Calculated properties

1. clean Si(111)-2×2 with adatoms, band of the antisymmetric deformation of SiH3 bonded to Si (2 modes per cell) at the reacting site after the step Si2H6(g) → Si2H5* + H* (at an adatom and the nearest rest atom (bare Si and bare Si)), 1.5 nm² supercell: r2SCAN+rVV10 (remark: not checked against measurements; this method's intensities are noisy on Si and Ge, and weak ones by twofold or more; the product may have lower forms) integrated IR absorption intensity per cell, polarised along the surface normal 38 km/mol
2. α-cristobalite SiO2(101) with 4.9 single silanols per nm², band of the O-H stretch of hydrogen-bonded OH bonded to Hf and Si (one mode per cell) at the reacting site after the step O-H* + HfCl4 → O-HfCl3* + HCl, 1.6 nm² cell: r2SCAN+rVV10 (remark: not checked against measurements; the product may have lower forms) integrated IR absorption intensity per cell, polarised along the surface normal 0.1 km/mol
3. β-Si3N4(0001) with 6.0 NH2/nm² and 6.0 NH/nm², band of the symmetric Si-C stretch of CH3 bonded to Si (mixed with the Si-N stretch of N bonded to two C and Si; one mode per cell) at the reacting site after the step N-H* + SiMe2(NMe2)2 → N-SiMe2(NMe2)* + HNMe2, 1.5 nm² supercell: DFT (PBEsol) (remark: not checked against measurements; the product may have lower forms) integrated IR absorption intensity per cell, polarised along the surface normal 1.9 km/mol
4. amorphous Al2O3 with 7.2 F atoms/nm², band of the antisymmetric Al-F stretch of F bonded to two Al (mixed with the motion of the slab's own bonds; one mode per cell), 1.1 nm² supercell: r2SCAN+rVV10 (remark: not checked against measurements; one small patch, and a learned potential made the glass; less sure, as it couples to atoms that were held) integrated IR absorption intensity per cell, polarised along the surface normal 0.9 km/mol